Simulation summary

PBEsol predicts that amorphous solid Mo54Si36C10 (rapidly cooled from the liquid state) (remark: a learned potential made the glass) has a C–C distance of closest approach of 2.67 Å, a shortest C–Si nearest-neighbor distance of 1.88 Å, a shortest C–Mo nearest-neighbor distance of 1.99 Å, a Si–Si distance of closest approach of 2.28 Å, a shortest Si–Mo nearest-neighbor distance of 2.34 Å and a Mo–Mo distance of closest approach of 2.47 Å.

PBEsol gives randomly located carbon interstitial defects (C_i) in molybdenum (Mo) (No. 229) (defect-to-lattice-site ratio 3.0:100) a closest C···C contact of 2.85 Å, a minimum C–Mo nearest-neighbor distance of 1.95 Å and a closest Mo···Mo contact of 2.44 Å.

PBEsol predicts that randomly placed C vacancies in TiC (Fm-3m) (2.9 per 100 lattice sites, or 6% of the C sites) has a closest C···C contact of 2.99 Å, a minimum C–Ti nearest-neighbor distance of 2.02 Å and a closest Ti···Ti contact of 2.92 Å.

PBEsol predicts that randomly located carbon interstitial defects (C_i) in elemental ruthenium (Ru) (No. 194) (defect-to-lattice-site ratio 3.1:100) has a closest C···C contact of 2.74 Å, a minimum C–Ru nearest-neighbor distance of 1.96 Å and a closest Ru···Ru contact of 2.51 Å.

PBEsol predicts that randomly located carbon interstitial defects (C_i) in elemental rhodium (Rh) (No. 225) (defect-to-lattice-site ratio 12.0:100) has a closest C···C contact of 2.76 Å, a minimum C–Rh nearest-neighbor distance of 1.89 Å and a closest Rh···Rh contact of 2.55 Å.

PBEsol gives randomly placed C atoms on Si sites in NiSi2 (Fm-3m) (2.9 per 100 lattice sites, or 4% of the Si sites) a closest C···C contact of 2.82 Å, a minimum C–Ni nearest-neighbor distance of 2.16 Å, a minimum C–Si nearest-neighbor distance of 2.48 Å, a closest Ni···Ni contact of 3.29 Å, a minimum Ni–Si nearest-neighbor distance of 2.24 Å and a closest Si···Si contact of 2.59 Å.

PBEsol gives randomly located carbon interstitial defects (C_i) in copper (Cu) (No. 225) (defect-to-lattice-site ratio 5.8:100) a closest C···C contact of 2.78 Å, a minimum C–Cu nearest-neighbor distance of 1.87 Å and a closest Cu···Cu contact of 2.44 Å.

PBEsol gives randomly located carbon interstitial defects (C_i) in nickel monoaluminide (NiAl) (No. 221) (concentration of 6.1 per 100 lattice sites, starting from the MLIP-selected site) (remark: the interstitials may not be on their most stable site; many interstitials left their starting site) a closest C···C contact of 2.87 Å, a minimum C–Al nearest-neighbor distance of 1.90 Å, a minimum C–Ni nearest-neighbor distance of 1.79 Å, a closest Al···Al contact of 2.62 Å, a minimum Al–Ni nearest-neighbor distance of 2.30 Å and a closest Ni···Ni contact of 2.36 Å.

PBEsol gives amorphous Ta54Al36C10 (melt-quenched) (remark: a learned potential made the glass) a C–C distance of closest approach of 2.71 Å, a shortest C–Al nearest-neighbor distance of 1.91 Å, a shortest C–Ta nearest-neighbor distance of 2.06 Å, an Al–Al distance of closest approach of 2.43 Å, a shortest Al–Ta nearest-neighbor distance of 2.53 Å and a Ta–Ta distance of closest approach of 2.56 Å.